DFT results

Si_3≡C• defect near the interface of SiO2 on the polar faces of 4H-SiC, 1.0 Å deep in 4H-SiC, interface 2, C-face (000-1) 4H-SiC/SiO2 / r²SCAN (remark: one site in one model; shallow levels aren't counted) / trap charge state in equilibrium with EF at Ev of 4H-SiC: 0.00 e / stable charge state for EF at the 4H-SiC conduction band minimum: -1 e